Simulation summary

Formula, Space group, Method, Formation enthalpy [eV/atom]
InBN2, P-6m2, rev-vdW-DF2, 0.97
ordered Ta₀.₅Nb₀.₅N, Imm2, DFT (LDA), -1.55